First-principles data

Compound  Symmetry  System  Theory  Remark  Result
Ru<sub>2</sub>YbSi<sub>2</sub>  I4/mmm  neutral Ru-site vacancy, 25 atoms per supercell  r²SCAN  doubtful: the average over energy may be far from the value at the Fermi level itself, and can even change the other way  average DOS within approximately ±0.4 eV of the Fermi level 2.860 states/eV per atom
AlCr<sub>8</sub>Ta<sub>2</sub>Hf  P3m1  neutral Ta-site vacancy (next to 3 Al, 12 Cr and 1 Ta), 36 atoms per supercell  HSE03  -  average DOS within approximately ±0.4 eV of the Fermi level 0.681 states/eV per atom
BiFeLaBaO<sub>6</sub>  Cm  neutral interstitial Bi, 30 atoms per supercell  r²SCAN  -  average DOS within approximately ±0.4 eV of the Fermi level 0.076 states/eV per atom; spin polarisation of the electronic states near the Fermi level 92.79 %; total magnetic moment per cell 13 μB; largest on-site spin moment 3.774 μB
GeSi11C2  Cm  neutral C vacancy (site 1 of 2), 28-atom cell  MS-PBEl  doubtful: a label or description may not fit the structure that was computed  average DOS within approximately ±0.4 eV of the Fermi level 0.131 states/eV per atom
Zr2NiAl8  P4/mmm  Co substituting for Ni, 1 in 4  PBEsol  -  average DOS within approximately ±0.4 eV of the Fermi level 0.380 states/eV per atom
Al<sub>4</sub>Mg<sub>8</sub>Ba  I4/mmm  -  PBEsol  -  average DOS within approximately ±0.4 eV of the Fermi level 0.401 states/eV per atom
Ir<sub>5</sub>ZrP  P4/mmm  Nb dopant on a Zr site, 1 out of 4  PBEsol+SOC  -  average DOS within approximately ±0.4 eV of the Fermi level 0.566 states/eV per atom
NiNa<sub>2</sub>KO<sub>2</sub>  I4/mmm  Fe dopant on a Ni site, 1 out of 5  optB88-vdW  -  average DOS within approximately ±0.4 eV of the Fermi level 0.460 states/eV per atom; spin polarisation of the electronic states near the Fermi level -98.04 %; total magnetic moment per cell 7 μB; largest on-site spin moment 2.720 μB
Ni<sub>7</sub>PtGe<sub>8</sub>  Cm  Fe dopant on a Ni site (site 4 of 5), 1 out of 14  HSE06  -  average DOS within approximately ±0.4 eV of the Fermi level 0.213 states/eV per atom
RhTa  P4/nmm  -  r2SCAN+SOC  -  average DOS within approximately ±0.4 eV of the Fermi level 0.829 states/eV per atom
Pd<sub>5</sub>Y<sub>2</sub>Si<sub>2</sub>  P4/mmm  neutral Si-site vacancy, 36 atoms per supercell  r2SCAN+SOC  -  average DOS within approximately ±0.4 eV of the Fermi level 0.354 states/eV per atom
Sb3Se2  R-3m  -  optB86b-vdW  -  average DOS within approximately ±0.4 eV of the Fermi level 0.497 states/eV per atom